{"compound": "Nb", "space_group": "Fd-3m", "system": "(111) surface, slab thickness = 11.0 Å", "method": "MEAM (force field)", "surface energy [J/m^2]": 2.2, "measured": "Nb (Im-3m): mean surface energy 2.21 J/m² (at melting point, in vacuum, zero creep)"}
{"compound": "Mg6Pd2Zn", "space_group": "P-3m1", "system": "(11-20) surface, slab thickness = 6.9 Å", "method": "HSE06", "remark": "doubtful: it includes the strain energy of another functional's geometry", "surface energy [J/m^2]": 0.9}